compound & case & theory & remark & result \\
\hline
amorphous In-Ga-Zn oxide (In:Ga:Zn = 1:3:2) & O atom (bonded to 1 Ga and 2 Zn; 2.69 Å from the defect) at interstitial H (charge -1; as a hydroxyl; nearest metals Ga at 2.3 Å, Zn at 2.5 Å, Ga at 2.8 Å, Zn at 2.8 Å and Ga at 2.9 Å) & LAK on r2SCAN geometries & such values missed their lab check; a learned potential made the glass; metals trap two of the electrons, and in HSE06 such forms are almost never as stable as charge +1 & quadrupole coupling C_Q of ¹⁷O 5.45 MHz \\
amorphous InGaZnO_x (In/Ga/Zn molar ratio 2/1/3) & O atom (bonded to 1 Ga and 2 Zn; to 1 Ga and 3 Zn without the defect; 3.01 Å from the defect) at an O vacancy (charge +2; the missing O was bonded to 2 In, 1 Ga and 1 Zn; nearest metals In at 2.4 Å, In at 2.5 Å, Zn at 2.6 Å, Ga at 2.8 Å and Zn at 2.9 Å) & HSE06 on r2SCAN geometries & such values missed their lab check; a learned potential made the glass & quadrupole coupling C_Q of ¹⁷O 4.07 MHz \\
InGaZnO4 in a low-density amorphous state at 4.75 g/cm³ & O atom (bonded to 2 In and 2 Zn at 1.99 to 2.40 Å), defect-free, quenched sample 5 & r2SCAN & such values missed their lab check; a learned potential made the glass & quadrupole coupling C_Q of ¹⁷O 2.85 MHz; field-gradient asymmetry η 0.55 \\
amorphous In-Ga-Zn oxide (In:Ga:Zn = 2:2:1) & O atom (bonded to 1 In, 1 Ga and 1 Zn; 3.11 Å from the defect) at interstitial H (charge -1; as H on metal; nearest metals In at 1.7 Å, Ga at 2.5 Å, Ga at 2.6 Å, Zn at 3.2 Å and Ga at 3.3 Å) & HSE06 on r2SCAN geometries & such values missed their lab check; a learned potential made the glass; usually not the lowest form at this charge; includes a lasting rearrangement of the glass & quadrupole coupling C_Q of ¹⁷O 4.73 MHz \\
amorphous InGaZnO_x (In/Ga/Zn molar ratio 1/1/4) & O atom (bonded to 2 In and 2 Zn; 3.52 Å from the defect) at interstitial H (charge -1; as a hydroxyl; nearest metals Zn at 2.2 Å, Zn at 2.7 Å, In at 2.7 Å, Zn at 2.7 Å and Zn at 2.8 Å) & r2SCAN & such values missed their lab check; a learned potential made the glass; it may ionize in a larger cell; metals trap two of the electrons, and in HSE06 such forms are almost never as stable as charge +1 & quadrupole coupling C_Q of ¹⁷O -3.02 MHz; field-gradient asymmetry η 0.73 \\
amorphous ternary oxide containing indium and zinc in a mole ratio of 1 to 1 & O atom (bonded to 3 In and 1 Zn; 2.85 Å from the defect) at an O vacancy (charge 0; the missing O was bonded to 1 In and 3 Zn; nearest metals In at 1.5 Å, Zn at 1.7 Å, Zn at 2.4 Å, Zn at 2.4 Å and In at 3.4 Å) & r2SCAN & such values missed their lab check; a learned potential made the glass & quadrupole coupling C_Q of ¹⁷O 1.84 MHz; field-gradient asymmetry η 0.77 \\
In2O3 in the amorphous state & O atom (bonded to 4 In; 3.00 Å from the defect) at interstitial H (charge -1; as a hydroxyl; nearest metals In at 2.6 Å, In at 2.7 Å, In at 3.0 Å, In at 3.2 Å and In at 3.2 Å) & LAK on r2SCAN geometries & such values missed their lab check; a learned potential made the glass; it may ionize in a larger cell; metals trap two of the electrons, and in HSE06 such forms are almost never as stable as charge +1; includes a lasting rearrangement of the glass & quadrupole coupling C_Q of ¹⁷O 2.59 MHz \\
Ga2O3 in the amorphous state & O atom (bonded to 3 Ga at 1.86 to 1.92 Å) (the higher in coupling of 2 such), defect-free, quenched sample 3 & r2SCAN with semicore states & such values missed their lab check; a learned potential made the glass & quadrupole coupling C_Q of ¹⁷O 5.23 MHz \\
amorphous InGaZnO_x (In/Ga/Zn molar ratio 4/1/1) & O atom (bonded to 1 In, 1 Ga and 1 Zn; 2.52 Å from the defect) at interstitial H (charge -1; as H on metal; nearest metals In at 1.9 Å, Zn at 2.0 Å, In at 2.0 Å, Ga at 3.2 Å and In at 3.5 Å) & LAK on r2SCAN geometries & such values missed their lab check; a learned potential made the glass; usually not the lowest form at this charge & quadrupole coupling C_Q of ¹⁷O 4.20 MHz \\
amorphous In-Ga-Zn oxide (In:Ga:Zn = 5:1:6) & O atom (bonded to 2 In and 2 Zn; 3.79 Å from the defect) at interstitial H (charge -1; as a hydroxyl; nearest metals Zn at 2.4 Å, Zn at 2.5 Å, In at 2.7 Å, Zn at 2.9 Å and Zn at 3.3 Å) & r2SCAN & such values missed their lab check; a learned potential made the glass; it may ionize in a larger cell; metals trap two of the electrons, and in HSE06 such forms are almost never as stable as charge +1 & quadrupole coupling C_Q of ¹⁷O -1.49 MHz; field-gradient asymmetry η 0.60 \\
amorphous In-Ga-Zn oxide (In:Ga:Zn = 4:2:3) & O atom (bonded to 2 In and 2 Zn; 3.44 Å from the defect) at an O vacancy (charge 0; the missing O was bonded to 1 In, 1 Ga and 1 Zn; nearest metals In at 1.4 Å, Zn at 1.9 Å, Zn at 2.7 Å, Ga at 3.1 Å and In at 3.4 Å) & LAK on r2SCAN geometries & such values missed their lab check; a learned potential made the glass & quadrupole coupling C_Q of ¹⁷O 1.29 MHz \\
amorphous In-Zn oxide (In:Zn = 1:3) & O atom (bonded to 4 Zn; 3.68 Å from the defect) at interstitial H (charge +1; as a hydroxyl; nearest metals Zn at 2.5 Å, In at 2.6 Å, Zn at 2.6 Å, Zn at 2.6 Å and Zn at 2.6 Å) & r2SCAN & such values missed their lab check; a learned potential made the glass & quadrupole coupling C_Q of ¹⁷O 5.17 MHz; field-gradient asymmetry η 0.13 \\